DFT results

At the r2SCAN on r2SCAN+rVV10 geometries level, a surface Si atom (bonded to 3 Si, and to N of the adsorbate; 1.7 Å below the adsorbate-free surface's top heavy atom) beside reacted Zr(NMe2)4 (split into C6H18ClN3Zr (with Cl from the slab, with no bond to the surface) and C2H6N (on Si)) on 2×1-reconstructed Si(100) slab with both atoms of every dimer singly Cl-terminated (coverage 0.85 per nm²) (remark: other products may be lower) shows a net Bader charge of the silicon atom in the ground state of 0.88 e and a Bader charge of Si with the core hole (hole charge included) of -0.29 e. According to r2SCAN on r2SCAN+rVV10 geometries, a surface Si atom (bonded to 2 O and C, and to O of the adsorbate; 1.8 Å below the adsorbate-free surface's top heavy atom) beside reacted atomic O (turned into CH3O (with CH3 from the slab, on Si)) on amorphous SiO2 with 4.1 Si-CH3 per nm² (coverage 0.69 per nm²) (remark: one small patch, and a learned potential made the glass; other products may be lower) has a net Bader charge of the silicon atom in the ground state of 3.12 e and a Bader charge of Si with the core hole (hole charge included) of 3.01 e. At the r2SCAN level, the Mg_Si-O_N associate in β-Si₃N₄ (P6₃/m) (charge -1, on the N site with 3 Si at 1.73 Å) shows a Bader charge of one Si atom 2.2 Å from the defect center of 3.11 e, a Bader charge of one Si atom 2.3 Å from the defect center of 3.11 e, an average partial charge from Bader analysis of 3 nitrogen atoms 2.4 Å away from the defect center of -2.29 e, a Bader charge of one N atom 2.7 Å from the defect center of -2.32 e, an average partial charge from Bader analysis of 2 nitrogen atoms 3.0 Å away from the defect center of -2.31 e and an average partial charge from Bader analysis of 2 nitrogen atoms 3.1 Å away from the defect center of -2.31 e. According to r2SCAN, the P_Si-Hᵢ associate in 4H-SiC (4H polytype, charge 0, on the Si site with 4 C at 1.89 to 1.90 Å) has an average partial charge from Bader analysis of 2 silicon atoms 3.3 Å away from the defect center of 2.75 e, a Bader charge of one Si atom 3.4 Å from the defect center of 2.73 e and a Bader charge of one C atom 4.1 Å from the defect center of -2.73 e. According to r2SCAN on r2SCAN+rVV10 geometries, a surface Si atom (bonded to 4 Ni and Si, and to N of the adsorbate; 0.2 Å above the adsorbate-free surface's top heavy atom; one of 2 alike) beside reacted N2H4 (split into 2 × NH2 (on Si)) on bare (010) surface of NiSi (space group Pnma, b < a and b < c) (coverage 0.89 per nm²) (remark: the thin slab distorts; the surface is metastable, as it has a lower form; other products may be lower) has a net Bader charge of the silicon atom in the ground state of 1.09 e, a Bader charge of Si with the core hole (hole charge included) of 0.40 e and a difference between the highest and lowest initial-state Si 2p3/2 shifts of like atoms of 0.09 eV. At the r2SCAN on r2SCAN+rVV10 geometries level, a Si atom (bonded to O and 3 C) of intact adsorbed SiMe3(OMe) on adsorbate-free CoSi₂(111) cut to expose an intact Si-Co-Si sandwich layer (coverage 0.91 per nm²) (remark: the hole is probably overscreened in this small cell) shows a Bader charge of Si with the core hole (hole charge included) of 2.10 e and a number of electrons gained by the adsorbate on core-hole formation from Bader analysis, which overestimates the charge transfer of 0.39.